MeOH adsorbed on bare monoclinic HfO2(001), coverage 0.95 per nm², reacted: split into CH3O (on Hf) and H (on O), 1 O-H bond opened | rev-vdW-DF2//r2SCAN+rVV10 (remark: the surface is metastable, as it has a lower form; other products may be lower) | reactive adsorption energy from the gas (negative if exothermic): -2.49 eV
missing O atom near the interface of amorphous Al2O3 with amorphous InGa3Zn2O8, 1.2 Å into the amorphous Al2O3 from interface 1, total charge 0, reaction: the O vacancy + H2 → 2 H on its cations | r²SCAN (remark: one path at one site in one model; not checked against measurements) | forward barrier: 0.54 eV
pair of neutral Sc and La atoms in vacuum, lowest electronic state found | scalar-relativistic r2SCAN | energy of the next electron configuration found above the lowest (2.2 Å apart): 0.11 eV | energy of the next electron configuration found above the lowest (2.4 Å apart): 0.08 eV
ZrO2 with the monoclinic P21/c structure and dual cation substitution by Al (6.25%) and V (6.25%), stress-free, one quasi-random Zr28Al2V2O64 cell | r2SCAN+rVV10 | mean Bader charge of Al: 2.59 e | mean Bader charge of Zr: 2.68 e | mean Bader charge of V: 2.36 e | mean Bader charge of O: -1.33 e
2H-MoSe2 (monolayer, free-standing), defect: adjacent V_Mo + V_Se | HSE (remark: the spin is unsure; such sites, shapes and spins missed their lab check) | net spin moment (charge -1): 1 μB
tetragonal Sn3PdSr (I4mm), r2SCAN structure | PBEsol + Boltzmann transport with a constant mean free path (remark: the same calculation in r2SCAN missed its lab check; a component's sign depends on the scattering that is assumed) | ordinary weak-field Hall coefficient at 295 K (negative if electron-like) (field along a): -1.42 ×10⁻¹⁰ m³/C | ordinary weak-field Hall coefficient at 295 K (negative if electron-like) (field along c): 4.51 ×10⁻¹⁰ m³/C | ordinary weak-field Hall coefficient at 295 K (negative if electron-like) (averaged over directions): 0.559 ×10⁻¹⁰ m³/C
pristine Ru(0001), C atom (in C4H11OSi; bonded to 3 H and C) of reacted SiMe3(OEt) (split into C4H11OSi (on Ru) and CH3 (on Ru)), coverage 0.99 per nm² | RPBE ΔSCF on r2SCAN+rVV10 geometries (remark: not checked against measurements; other products may be lower; the hole is probably overscreened in this small cell; a charge-transfer final state, so the main line may lie higher) | core-level C 1s binding-energy shift (relative to C bonded to 3 H and C in gaseous SiMe3(OEt), after adding the adsorbate-free surface's work function): -0.70 eV
amorphous Si3N4 with 4.3 NH2 and 4.3 NH per nm², reaction N-H* + HfCp(NMe2)3 → N-Hf(C5H5)(NMe2)2* + HNMe2 (HfCp(NMe2)3 = (cyclopentadienyl)tris(dimethylamido)hafnium) at a full inhibitor layer of butyltrihydroxysilane (bound by Si(nBu)(OH)3 + NH2* → SiC4H11O3* + NH3; 3.4 per nm²), less one molecule per cell,, 1.16 nm² cell | HSE06-D3(BJ)//r2SCAN+rVV10 (remark: not checked against measurements; its edge-sharing tetrahedra may be unusually reactive; one patch of a glass that a learned potential made; the reference layer relaxed to a lower form; the slab has a lower form) | reaction energy (from the separated reactants to the adsorbed products): 1.12 eV | reaction energy (from the separated reactants to the separated products): 0.68 eV
2-atom W nucleus on a substrate-free MoS2 monolayer with one S vacancy for every 16 top S sites, unreacted with the surface | HSE06+D3(BJ)//r2SCAN+rVV10 (remark: the same calculation in r2SCAN+rVV10 missed its lab check; only one of the forms has an atom in the vacancy; rests on an intact structure that is metastable against reacting with the surface; the program warned about an electronic state; the flat form isn't level) | energy of the heaped or upright form less the flat-lying form: 3.79 eV
aqueous cleavage of the Si-Si bond of Si(OH)-Si under the dimer of a nine-atom cage cut from Si(100) and capped with H (a cluster model of silicon) by F⁻, 3 further explicit waters, etchant at 1 mol/L, associative path | ωB97M-V/SMD//B3LYP-D4 (remark: this method missed its lab check) | electronic energy of the reactant complex relative to the separated reactants: -51.9 kJ/mol | electronic energy of the first transition state relative to the separated reactants (Si-F forms): -38.4 kJ/mol | electronic energy of the first intermediate relative to the separated reactants (adduct): -46.4 kJ/mol | electronic energy of the second transition state relative to the separated reactants (Si-Si breaks): -19.2 kJ/mol | electronic energy of the second intermediate relative to the separated reactants (with the bond broken and a new group on the center): -17.9 kJ/mol | electronic energy of the third transition state relative to the separated reactants (H transfer): -4.2 kJ/mol
methylated amorphous SiO2 with 2.8 Si-CH3/nm² and 1.4 OH/nm² (model of SiOCH), reaction O-H* + Hf(NO3)4 → O-Hf(NO3)3* + HNO3, 1.45 nm² cell, gas at 10 Pa | transition-state theory on ωB97M-V//r2SCAN+rVV10 (remark: r2SCAN+rVV10 missed its lab check on sticking probabilities; one patch of a glass that a learned potential made; other bonds change too; the product isn't quite the equation's; the saddle covers only an earlier part of the step; the slab may have a lower form) | log10 of the net rate per site in s⁻¹, ignoring competing reactions (150 °C): 3.8 | log10 of the net rate per site in s⁻¹, ignoring competing reactions (250 °C): 2.8 | log10 of the net rate per site in s⁻¹, ignoring competing reactions (350 °C): 1.9 | log10 of the net rate per site in s⁻¹, ignoring competing reactions (450 °C): 1.3
the reaction (Cp)* + O* → cyclo[CCHCHCHCH]* + OH* on Mo(111) | RPBE//rev-vdW-DF2 (remark: not checked against measurements) | reaction energy (each species adsorbed separately): 0.50 eV
hexagonal TaSi2 (P6_222), Zn impurity, rich limits set by the pure elements or spontaneous vacancies, ignoring other compounds | optB86b-vdW on r2SCAN geometries (remark: not checked against measurements) | equilibrium activation energy of diffusion as an interstitial, from its most stable site (Ta-rich): 4.68 eV | equilibrium activation energy of diffusion as an interstitial, from its most stable site (Si-rich): 4.00 eV
amorphous InGaZnO4 with a low mass density of 4.75 g cm⁻³, O atom (bonded to 1 In and 3 Zn; 3.35 Å from the defect) at an O vacancy (charge 0; the missing O was bonded to 3 In; nearest metals In at 1.7 Å, In at 1.9 Å, In at 2.0 Å, Zn at 3.1 Å and Zn at 3.4 Å) | r²SCAN (remark: not checked against measurements; a learned potential made the glass; with the core hole its sign may differ) | initial-state O 1s binding-energy shift (relative to its element's mean in the defect-free film): 0.44 eV | initial-state O 1s binding-energy shift (relative to the same atom without the defect): 0.23 eV
non-crystalline In2O3, In atom (bonded to 5 O; 3.90 Å from the defect) at an O vacancy (charge +2; the missing O was bonded to 3 In; nearest metals In at 2.5 Å, In at 2.9 Å, In at 3.2 Å, In at 3.6 Å and In at 3.8 Å) | r²SCAN (remark: not checked against measurements; a learned potential made the glass; includes a lasting rearrangement of the glass; without the cell's charged background, about 0.2 eV higher per unit of positive charge; with the core hole its sign may differ) | initial-state In 1s binding-energy shift (relative to its element's mean in the defect-free film): -0.20 eV | initial-state In 1s binding-energy shift (relative to the same atom without the defect): -0.19 eV
HF2⁻-induced Si–Si cleavage of Si(SiH3)2(OH)-SiH3 in water (cluster model for Si), 6 further explicit waters, etchant at 1 mol/L, associative path | LC-ωPBE-D3(BJ)/SMD//B3LYP-D4 (remark: this method missed its lab check) | Gibbs energy of the reactant complex relative to the separated reactants (25 °C): 19.8 kJ/mol | Gibbs energy of the first transition state relative to the separated reactants (Si-F forms, 25 °C): 66.4 kJ/mol | Gibbs energy of the intermediate relative to the separated reactants (adduct, 25 °C): 57.2 kJ/mol | Gibbs energy of the second transition state relative to the separated reactants (Si-Si breaks and H transfer, 25 °C): 101.4 kJ/mol | Gibbs energy of the product complex relative to the separated reactants (25 °C): -70.7 kJ/mol
tetragonal (P42/nmc) Hf0.5Zr0.5O2 with Y on 18.8% of the cation sites and compensating vacancies on 4.69% of the O sites, stress-free, one quasi-random Hf13Zr13Y6O61 cell | r2SCAN+rVV10 (remark: the tetragonal cell is distorted, and is tetragonal only on average; nearer to cubic than to tetragonal) | shortest edge of the pseudocubic cell: 5.125 Å | middle edge of the pseudocubic cell: 5.135 Å | longest edge of the pseudocubic cell: 5.136 Å
the gas-phase dissociative electron attachment e⁻ + NClBr2 → NBr2⁻ (as loosely held pieces) + Cl | ωB97M-V//ωB97X-D3(BJ) (remark: not checked against measurements) | thermochemical threshold energy at 0 K: -0.67 eV
gas-phase reaction Hf(CH3)2Cp2 + Si(NH2)4 → Hf(NHSi(NH2)3)(CH3)Cp2 + CH4, second reactant: a molecular model of an amino group; surface modeled: silicon nitride | transition-state theory with Eckart tunneling on ωB97M-V//ωB97X-D3(BJ) (remark: not checked against measurements) | log10 of the rate constant in cm³ molecule⁻¹ s⁻¹ (100 °C, high-pressure limit): -25.4 | log10 of the rate constant in cm³ molecule⁻¹ s⁻¹ (200 °C, high-pressure limit): -23.7 | log10 of the rate constant in cm³ molecule⁻¹ s⁻¹ (300 °C, high-pressure limit): -22.5 | log10 of the rate constant in cm³ molecule⁻¹ s⁻¹ (400 °C, high-pressure limit): -21.6
CH2NH adsorbed at the Ni-terminated (100) face of δ-Ni2Si, with axes b < a < c | r2SCAN+rVV10//rev-vdW-DF2 (remark: the same calculation in rev-vdW-DF2 missed its lab check) | adsorption energy (negative if bound): -1.80 eV | formation energy (against CH4(g), NH3(g) and H2(g)): 0.88 eV
Si2Cl6 adsorbed on Ir(111), with a quarter layer of O in fcc hollows (2×2), coverage 0.98 per nm², reacted: split into SiCl2 (on Ir and O), SiOCl3 (with O from the surface, on Ir) and Cl (on Ir), 1 Si-Si and 1 Si-Cl bonds opened | r2SCAN+rVV10 (remark: not checked against measurements; other products may be lower) | reactive adsorption energy from the gas (negative if exothermic): -4.95 eV
D023-Ga3Zr (I4/mmm), r2SCAN structure | PBEsol + Boltzmann transport with a constant mean free path (remark: not checked against measurements) | transverse orbital magnetoresistance Δρ/ρ (averaged over three axes, with field times mean free path at 100 T nm): 1.5 % | transverse orbital magnetoresistance Δρ/ρ (averaged over three axes, with field times mean free path at 1000 T nm): 42 % | longitudinal orbital magnetoresistance Δρ/ρ (averaged over three axes, with field times mean free path at 100 T nm): 0.89 % | longitudinal orbital magnetoresistance Δρ/ρ (averaged over three axes, with field times mean free path at 1000 T nm): 23 %
Hf0.25Zr0.75O2 (polar orthorhombic Pca2₁) doped with Gd on 12.5% of the cation sublattice and charge-balanced by vacancies on 3.12% of O sites, stress-free, one quasi-random Zr21Hf7Gd4O62 cell | HSE (remark: the polar phase is strongly distorted; a more distorted form of the stress-free polar phase is lower; linear only in small fields) | mean static permittivity (at fixed strain): 29.2 | static permittivity along the long axis a (at fixed strain): 21.6 | static permittivity along b (at fixed strain): 31.6 | static permittivity along the polar axis c (at fixed strain): 34.5
the gas-phase dissociation TiCpH⁻ → TiCp⁻ + H | ωB97M-V//ωB97X-D3(BJ) (remark: not checked against measurements; a ground state's spin is unsure; more diffuse functions might bind the anion more) | dissociation energy at 0 K: 2.89 eV
m-ZrO2(-111) hydroxylated with 4.5 bridging OH nm⁻², reaction O-H* + RuCpEt(CO)2 → O-RuEt(CO)2* + CpH (RuCpEt(CO)2 = dicarbonyl(cyclopentadienyl)(ethyl)ruthenium), 1.33 nm² cell, gas at 10 Pa | transition-state theory on r2SCAN+rVV10 (remark: this method missed its lab check on sticking probabilities) | Arrhenius activation energy of the reaction from the adsorbed state (250 °C): 1.19 eV | log10 of the prefactor of the reaction from the adsorbed state in s⁻¹ (250 °C): 13.5 | log10 of the rate constant of the reaction from the adsorbed state in s⁻¹ (250 °C): 2.1 | log10 of the reverse rate constant in s⁻¹ (250 °C): 12.3 | log10 of the reaction probability per collision (250 °C): -11.7
zinc-blende GeSi (F-43m), Zn on Ge's site, ordered model, charge -2, no free-carrier scattering, 1e20 defects/cm³ | HSE06 (partly with r2SCAN force constants) + T-matrix and Boltzmann transport (remark: the same calculation in r2SCAN missed its lab check on dopants that give free carriers; the real, disordered material conducts heat much less well) | reduction of the lattice thermal conductivity at 300 K: 35 % | added thermal resistivity at 300 K: 4.1 m K/kW
pair of neutral Mn and Pt atoms in vacuum, lowest electronic state found, relative to the separate atoms | scalar-relativistic LDA (remark: not checked against measurements) | interaction energy (0.7 Å apart): 719.8 eV | interaction energy (0.8 Å apart): 407.1 eV | interaction energy (0.9 Å apart): 237.9 eV
gaseous acetic acid (AcOH), C atom (bonded to 2 O and C), isolated molecule | r2SCAN on r2SCAN+rVV10 geometries | Bader charge of C (ground state): 1.60 e | Bader charge of C (with the core hole, counting its charge): 0.49 e
vapor-phase elimination of atomic F from ReO2F to give ReO2 | B2GP-PLYP-D3(BJ)//ωB97X-D3(BJ) (remark: not checked against measurements) | bond dissociation energy at 0 K: 6.14 eV
reaction 2 RuH2(PF3)4(g) + Si3H8(g) → Ru2Si3(s) + 8 PF3(g) + 6 H2(g) | RPBE//rev-vdW-DF2 (remark: this method missed its lab check, putting depositions too far uphill) | electronic reaction energy: 0.14 eV | reaction free energy with each gas at 1 bar (200 °C): -7.62 eV | reaction free energy with each gas at 1 bar (300 °C): -9.08 eV | reaction free energy with each gas at 1 bar (400 °C): -10.52 eV
an O vacancy with added H and F near the interface of amorphous Al2O3 on amorphous InGaZn4O7, 0.2 Å into the amorphous Al2O3 from interface 1 | TASK (remark: one site in one model; one charge is only metastable; the same calculation in HSE06 missed its lab check) | transition level above valence band of amorphous InGaZn4O7 (+2/+1): 3.80 eV
A15 SnMo3 (Pm-3n), averaged over orientations, single crystal with fully diffuse surfaces | PBEsol + a Boltzmann size-effect model (remark: not checked against measurements; its bulk resistivity comes from a calculation that missed its lab check) | thin-film resistivity at 295 K (5 nm thick): 26.3 μΩ cm | thin-film resistivity at 295 K (10 nm thick): 21.6 μΩ cm | thin-film resistivity at 295 K (20 nm thick): 19.2 μΩ cm | thin-film resistivity at 295 K (50 nm thick): 17.9 μΩ cm